First-principles data

| formula | space group | system | theory | calculated band gap Eg [eV] |
|---|---|---|---|---|
| CdZn2STe2 | P3m1 | (11-20)-oriented surface, 4.2 Å thin film | PBEsol+D3(BJ) | 2.58 |